DFT results

PET-OMAD-S (machine-learned potential) run on GaScP₂O₈ (P4̄, #81), biaxial ε_∥ = -1%, (001) plane finished: mean atomic volume = 17 Å3/atom
GGA-PBE run on 4H-Ge (P63/mmc), +4.5% biaxial strain in the (0001) plane, other dimensions held finished: theoretical energy gap = 0.0 eV
HSE06@PBE run on Li2CdZnP2 (R3m), +1% biaxial strain in the (0001) plane finished: theoretical energy gap = 1.8 eV
RPBE run on WTi (Pm3̄m, #221), -1.2% strain applied along the [111] axis finished: mean atomic volume = 16 Å3/atom
LDA run on ordered Cd₀.₅Zn₀.₅S₀.₅Se₀.₅ (P3m1, #156), +3.6% strain applied along the [0001] axis finished: strain energy = 8.905 meV atom⁻¹, uniaxial stress (tension positive) = 3.576 GPa
GLLB-SC run on ordered Hf₀.₂₅Zr₀.₇₅O₂ (P4̄m2, #115), +1.6% strain applied along the [110] axis (remark: doubtful) finished: m_h* (harmonic average over directions) = 1.757 m0
GGA-PBEsol run on Sn₂Ni₃Ag₃ (Pm, #6) finished: theoretical energy gap = 0.0 eV
GGA-PBE run on PbSnSi (Cm, #8), at the lattice parameters of SnGeSi (remark: doubtful) finished: density of states within about 0.2 eV of the Fermi energy = 0.068 states/eV per atom
GGA-PBEsol run on In₂Ag (P3̄m1, #164) finished: density of states within about 0.2 eV of the Fermi energy = 0.311 states/eV per atom, avg. Fermi velocity v_F = 10.82 10⁵ m/s
HSE06@PBE run on Zn4SnSiO8 (I-4) finished: theoretical E_g (direct) = 3.617 eV
PET-OMat-S (machine-learned potential) run on ordered Ga₀.₅In₀.₅As₀.₅Sb₀.₅ (R3m, #160) finished: mean atomic volume = 30 Å3/atom
HSE run on CaH2O2 (P-3m1) finished: theoretical E_g (direct) = 5.940 eV